Computed values

According to HSE06 ΔSCF on r2SCAN geometries, Hf on Zr's site next to interstitial F in monoclinic ZrO2 (P21/c) (charge -1, atom: F with 3 Zr at 2.18 to 2.44 Å and 6 O at 2.28 to 2.63 Å, part of the defect) (remark: such values missed their lab check, which had only other elements) has a F 1s core-level shift with respect to F_O in the +1 charge state of -2.02 eV.

At the HSE06 ΔSCF on r2SCAN+rVV10 geometries level, an F atom (in C5H3F6O2; bonded to C; one of 6 alike) of reacted hexafluoroacetylacetone (enol) (turned into C5H3F6O2 (with H from the slab, on Si)) on Si(110), with one H on each top Si atom (coverage 0.80 per nm²) (remark: not checked against measurements; other products may be lower) shows a core-level F 1s binding-energy shift relative to F bonded to C in gaseous Hhfac, a mean over 6 such atoms of -1.51 eV.

According to r2SCAN ΔSCF on r2SCAN+rVV10 geometries, an F atom (bonded to 2 Hf of the surface) of reacted F2 (split into 2 × F (on Hf)) on HfO2(001) (monoclinic, fluorinated, bridging F: 7.6 nm⁻²) (coverage = 0.95/nm2) (remark: not checked against measurements; one of several forms of this termination; the surface is metastable, as it has a lower form; other products may be lower) has a F 1s BE shift (reference: F attached to F in F2 vapor) of -5.59 eV, an initial-state F 1s CLS vs F bonded to F in F2(g) of -2.77 eV and a F 1s final-state shift with respect to F bound to F in gas-phase F2 of -2.82 eV.

At the PBEsol ΔSCF on r2SCAN+rVV10 geometries level, an F atom (bonded to C of the surface) of reacted ClF3 (split into ClF (with no bond to the surface), CH3F (with CH3 from the slab, with no bond to the surface) and F (on Si)) on CH3-terminated α-cristobalite SiO2(101) (4.9 Si-CH3/nm²) (coverage = 0.61/nm2) (remark: not checked against measurements; other products may be lower) shows a F 1s binding energy shift with respect to the mean F bonded to Cl in the free ClF3 molecule (3 atoms) of -1.69 eV.

According to RPBE ΔSCF on r2SCAN+rVV10 geometries, an F atom (in F2S; bonded to S; F-S 1.63 Å) of reacted SF4 (split into F2S (on Ni) and 2 × F (on Si)) on pristine NiSi(010) in the Pnma setting with b as the smallest lattice parameter (coverage = 0.89/nm2) (remark: not checked against measurements; the thin slab distorts; the surface is metastable, as it has a lower form; other products may be lower) has a ΔE_B(F 1s) + Φ(adsorbate-free surface), relative to the average over 4 F bonded to S in gaseous SF4 of -4.35 eV.